Simulation summary

DFT-r2SCAN gives Mg2ScNb3N6 (space group C2/m, No. 12) a real part ε1 of the complex permittivity for 633 nm light of -0.95 and an Im(ε) at 633 nm of 2.9. DFT-r2SCAN gives Nb5Pd4As4 (space group I4/m) a real part ε1 of the complex permittivity for 633 nm light of 4.3 and an Im(ε) at 633 nm of 20. r2SCAN+rVV10 gives Ca2Y4Sb3N2 (space group I4/mmm, No. 139) a real part ε1 of the complex permittivity for 633 nm light of 8.8 and an Im(ε) at 633 nm of 6.7. DFT-r2SCAN predicts that Ca4ScHf3As8 (space group R-3m, No. 166) has a real part ε1 of the complex permittivity for 633 nm light of 6.2 and an Im(ε) at 633 nm of 14. DFT-r2SCAN gives MgNi4In (space group F-43m, No. 216) a real part ε1 of the complex permittivity for 633 nm light of -13 and an Im(ε) at 633 nm of 16. DFT-r2SCAN gives Ba2Cu2Ga (space group Immm, No. 71) a real part ε1 of the complex permittivity for 633 nm light of -3.5 and an Im(ε) at 633 nm of 13. DFT-r2SCAN gives Au4Ga2Bi3 (space group C2/m, No. 12) a real part ε1 of the complex permittivity for 633 nm light of -20 and an Im(ε) at 633 nm of 29. r2SCAN+rVV10 gives Hg2UF6 (space group P-31m, No. 162) a real part ε1 of the complex permittivity for 633 nm light of 2.6 and an Im(ε) at 633 nm of 0.13. DFT-r2SCAN gives Ca2Pt3AuGe4 (space group P-4m2, No. 115) a real part ε1 of the complex permittivity for 633 nm light of -9.8 and an Im(ε) at 633 nm of 13. DFT-r2SCAN gives RuGe (space group Pnma, No. 62) a real part ε1 of the complex permittivity for 633 nm light of 8.5 and an Im(ε) at 633 nm of 19. DFT-r2SCAN predicts that Ni2RuGa3 (space group P4/mmm) has a real part ε1 of the complex permittivity for 633 nm light of -2.3 and an Im(ε) at 633 nm of 15. DFT-r2SCAN predicts that MgPt5 (space group Cmmm) has a real part ε1 of the complex permittivity for 633 nm light of -16 and an Im(ε) at 633 nm of 29. DFT-r2SCAN gives CaYPd5Si2 (space group P4/mmm, No. 123) a real part ε1 of the complex permittivity for 633 nm light of -11 and an Im(ε) at 633 nm of 18. DFT-r2SCAN predicts that RbNaAl2Si2 (space group P4mm) has a real part ε1 of the complex permittivity for 633 nm light of 14 and an Im(ε) at 633 nm of 10. DFT-r2SCAN predicts that Cu6AlSi (space group Pmm2) has a real part ε1 of the complex permittivity for 633 nm light of -9.2 and an Im(ε) at 633 nm of 5.2. DFT-r2SCAN gives LaAu4Zn9 (space group I4/mcm, No. 140) a real part ε1 of the complex permittivity for 633 nm light of -12 and an Im(ε) at 633 nm of 24. DFT-r2SCAN predicts that CaMg2Pd4Sn (space group R-3m) has a real part ε1 of the complex permittivity for 633 nm light of -6.5 and an Im(ε) at 633 nm of 11. DFT-r2SCAN gives Mg2PdSn (space group Pmmn, No. 59) a real part ε1 of the complex permittivity for 633 nm light of -12 and an Im(ε) at 633 nm of 26. DFT-r2SCAN predicts that LaAgGaAl2 (space group Imm2) has a real part ε1 of the complex permittivity for 633 nm light of 2.6 and an Im(ε) at 633 nm of 23. DFT-r2SCAN gives NaGe6As6 (space group C2/m, No. 12) a real part ε1 of the complex permittivity for 633 nm light of 12 and an Im(ε) at 633 nm of 5.0. DFT-r2SCAN gives Ni2RhSb (space group P4/mmm, No. 123) a real part ε1 of the complex permittivity for 633 nm light of -7.8 and an Im(ε) at 633 nm of 34. DFT-r2SCAN predicts that Hf6Sn2P (space group P-62m) has a real part ε1 of the complex permittivity for 633 nm light of 4.0 and an Im(ε) at 633 nm of 23. DFT-r2SCAN predicts that Sr2Au3P (space group Fmmm, No. 69) has a real part ε1 of the complex permittivity for 633 nm light of -1.1 and an Im(ε) at 633 nm of 15. DFT-r2SCAN predicts that AuZnSb2 (space group Cm) has a real part ε1 of the complex permittivity for 633 nm light of -8.1 and an Im(ε) at 633 nm of 21.